When the recoil ejection of SiO from the surface of Si₀.₅Ge₀.₅(100)-2×1:H (one per dimer atom) + O (6.5 per nm²) (kick along the outward normal to the group SiO as a whole with ligands that it shared with its neighbours, which has 2 Si-Si, 1 Si-Ge and 1 O-Si bonds to the surface and whose Si lies 3.56 Å below the highest atom, 1.22 nm² cell at 0 K, one trajectory after a recoil of 11.18 eV) is calculated with r²SCAN molecular dynamics, the force pulling the SiO back (at 7.82 fs) is 5.32 eV/Å, the force pulling the SiO back (at 16.11 fs) is 5.98 eV/Å, the force pulling the SiO back (at 26.53 fs) is 4.29 eV/Å, the force pulling the SiO back (at 40.03 fs) is 1.54 eV/Å, the force pulling the SiO back (at 55.03 fs) is 0.43 eV/Å and the force pulling the SiO back (at 71.53 fs) is 0.27 eV/Å.